Calculated properties

At the DD-PBE0 on HSE06 geometries level, Ir on Ti's site in tetragonal SrTiO3 (I4/mcm) (charge +1, spin 1, about C1 symmetry, nucleus: Ti with 6 O at 1.86 to 2.11 Å, 3.99 Å from the atom with the most spin, mean of 2 alike) (remark: some of the distortion may be the host's own) shows a local spin population from Voronoi analysis of -0.001 electrons.
At the binary-encounter-Bethe (BEB) theory on G0W0 levels//ωB97X-D3(BJ) level, gaseous Zn(OH)(iPr-amd) (name: (N,N'-diisopropylacetamidinato)(hydroxo)zinc) (remark: not checked against measurements) shows a total electron impact ionisation cross-section at 50 eV of 28.6 Å², a total electron impact ionisation cross-section at 70 eV of 30.8 Å², a total electron impact ionisation cross-section at 100 eV of 30.6 Å², a total electron impact ionisation cross-section at 200 eV of 25.3 Å², a total electron impact ionisation cross-section at 500 eV of 15.5 Å² and a total electron impact ionisation cross-section at 1000 eV of 9.61 Å².
According to rev-vdW-DF2//r²SCAN+rVV10, SiH3(NMe2) adsorbed on fluorinated rutile SnO2(110), with 4.7 terminal F and 4.7 bridging F per nm² (adsorbed as the whole molecule, 0.78 per square nanometre) (remark: not checked against measurements; the gap nearly closes, so it's sensitive to the cell and method; depends on the slab's thickness; at best metastable, as a reacted form is lower in r2SCAN+rVV10) has an E_ads (negative for stable adsorption) of -1.19 eV.
According to LAK on r²SCAN geometries, an H atom (of a hydroxyl; nearest O at 0.998 and 1.78 Å; its O has Ga at 1.88 Å (which has 4 O), Ga at 1.89 Å (4 O)) at an O vacancy holding two H (charge +2; as one H on metal and a hydroxyl; the missing O was bonded to 2 Ga and 2 Zn; nearest metals Ga at 1.9 Å, Zn at 1.9 Å, Ga at 2.4 Å, Zn at 2.5 Å and Zn at 3.3 Å) in amorphous gallium zinc oxide with an atomic Ga:Zn ratio of 2:1 (remark: such values missed their lab check, which had only other elements; a learned potential made the glass) has a ²H quadrupole coupling constant C_Q of 0.198 MHz and an EFG asymmetry parameter η of 0.11.
According to DFT-r2SCAN, an O vacancy with added S near the interface of amorphous SiO2 on amorphous InGaZnO4 (1.3 Å into the amorphous InGaZnO4 from interface 1) (remark: one site in one model; a metastable level in HSE06; the glass itself may hold the carrier; includes a wider rearrangement of the stack; an unsure charge correction; the same calculation in HSE06 missed its lab check) has a +4/+3 trap level above the valence band edge of amorphous InGaZnO4 of 1.30 eV.
At the r²SCAN on HSE06 geometries level, Mg on Al's site next to a vacancy of Al in wurtzite AlN (P63mc) (charge -1, spin 3/2, about Cs symmetry, nucleus: Al with 4 N at 1.83 to 1.90 Å, 3.88 Å from the atom with the most spin, mean of 2 alike) shows a ²⁷Al C_Q of -6.42 MHz and a local spin population from Voronoi analysis of 0.001 electrons.
At the LAK ΔSCF on r²SCAN geometries level, an O atom (neighbours Zn at 1.97 Å (which has 3 O), Zn at 2.13 Å (5 O), Zn at 2.13 Å (4 O), In at 2.17 Å (6 O), Zn at 2.50 Å (5 O); 2.51 Å from the defect) at an O vacancy with one H 2.3 Å away (charge -1; as H on metal; the missing O was bonded to 1 In and 3 Zn; the metals nearest to the vacant site are In at 1.5 Å, Zn at 1.7 Å, Zn at 1.9 Å, Zn at 2.4 Å and Zn at 3.4 Å) in amorphous indium zinc oxide with an atomic In:Zn ratio of 1:1 (remark: not checked against measurements; a learned potential made the glass; it may ionize in a larger cell; metals trap two of the electrons, and in HSE06 such forms are almost never as stable as charge +1; without the cell's charged background, about 0.2 eV higher per unit of positive charge) shows a ΔE_B(O 1s) with respect to the pristine-film O average of -0.31 eV.
At the DD-r²SCAN level, phosphorus substituting for selenium in 2H-tungsten(IV) selenide (spin-polarized, total moment 1 μB at charge state 0 and 0 μB at charge state -1) (remark: depends on the cell's size; such values missed their lab check) shows a PL band width W(0 K) for electron capture by the 0 state of 0.06 eV and a full width at half maximum of the emission band at 0 K for hole capture at charge -1 of 0.04 eV.
At the DFT-r2SCAN level, oxygen substituting for arsenic next to antisite gallium on the arsenic sublattice in zincblende gallium monoarsenide (lowest-energy configuration for each charge state) shows a lowest eigenvalue of the elastic dipole tensor in charge state -1, with the Fermi level at the VBM (positive for lattice expansion) of -9.2 eV, a middle principal elastic dipole moment at charge -1, Fermi level at VBM (sign convention: positive expands the crystal) of -7.9 eV and a highest principal component of the elastic dipole tensor, P_max (charge state -1, Fermi level at the valence band maximum, positive for expansion of the host) of 1.0 eV.
At the DFT-PBEsol level, a missing zinc atom next to beryllium substituting for zinc in B4 zinc monoxide (in the lowest-energy configuration along its migration path) (remark: a rival form or path lies close; not checked against measurements) shows a lowest eigenvalue of the elastic dipole tensor in charge state -2, with the Fermi level at the VBM (positive for lattice expansion) of -12.0 eV, a middle principal elastic dipole moment at charge -2, Fermi level at VBM (sign convention: positive expands the crystal) of -11.6 eV and a highest principal component of the elastic dipole tensor, P_max (charge state -2, Fermi level at the valence band maximum, positive for expansion of the host) of -9.1 eV.
At the binary-encounter-Bethe (BEB) theory on G0W0 levels//ωB97X-D3(BJ) level, gaseous YCl2(NMe2) (name: dichloro(dimethylamido)yttrium) (remark: not checked against measurements) shows a total electron impact ionisation cross-section at 70 eV of 20.1 Å², a total electron impact ionisation cross-section at 100 eV of 19.3 Å², a total electron impact ionisation cross-section at 200 eV of 15.0 Å², a total electron impact ionisation cross-section at 500 eV of 8.68 Å² and a total electron impact ionisation cross-section at 1000 eV of 5.22 Å².
According to DFT-r2SCAN, polar orthorhombic (Pca21) Hf0.25Zr0.75O2 with Mg on 3.12% of the cation sites and compensating vacancies on 1.56% of the O sites (stress-free, one quasi-random Zr24Hf7MgO63 cell) (remark: not checked against measurements) has a bulk modulus K (VRH) of 201 GPa and an isotropic aggregate shear modulus, (G_V + G_R)/2 of 102 GPa.
According to DFT-r2SCAN, an O vacancy near the interface of SiO2 on the (0001) and (000-1) faces of 4H-SiC (3.1 Å into the amorphous SiO2 from interface 1, the Si face, (0001), of 4H-SiC against SiO2, total charge 0, reaction: Si-Si + a free H atom → Si• + H-Si, or a bridge of H) (remark: one path at one site in one model; not checked against measurements) has a reverse activation energy of 1.95 eV.
According to HSE06-D3(BJ)//r²SCAN+rVV10 with a ωB97M-V cluster correction, the reaction Ga(CH3)3(g) + H* → Ga(CH3)2* + CH4(g) (exchange with a surface group; the two bonds swap partners) at a surface Ge atom next to Si on Si(001)-2×1 with H termination (computational cell spanning 2.36 nm^2) (remark: not checked against measurements) has a barrier height ΔE‡ referenced to the adsorbed reactant state of 1.14 eV, an energy of the activated complex with the isolated reactants taken as zero of 0.66 eV, an E(TS) − E(adsorbed products) of 1.97 eV and an overall ΔE‡ including the desorption step (greatest rise from any state to any that follows it) of 1.14 eV.
According to r²SCAN + T-matrix and Boltzmann transport, tungsten substituting for silicon in 3C-carborundum (net charge +1, 1 unpaired e⁻, 1E20 defects/cc, temperature 300 K, relaxation-time approx., free-carrier scattering omitted) (remark: this method missed its lab check on dopants that give free carriers; the defect's scattering is probably a little low; leaves out scattering by the defect's spin or reorientation; the force constants are rough) has a 50% accumulation frequency of the lattice thermal conductivity of 5.4 THz and a MFP below which phonons contribute 50% of the lattice thermal conductivity of 120 nm.
At the r²SCAN+rVV10 level, F adsorbed on clean Cu(100), coverage 23.7 nm⁻² (in-plane supercell area: 1.01 nm2) (remark: a rebuilt layer, which a real surface needn't reach) shows a mean Bader charge of lifted surface Cu bonded to 4 F from the added atoms, before modification of -0.02 e, an average Bader charge after modification on lifted surface Cu bonded to 4 added F of 1.35 e, an average length of the intact Cu–Cu back bonds before surface modification, for a lifted surface Cu that binds 4 added F of 2.517 Å and an average length of the intact Cu–Cu back bonds after surface modification, for a lifted surface Cu bonded to 4 added F of 3.021 Å.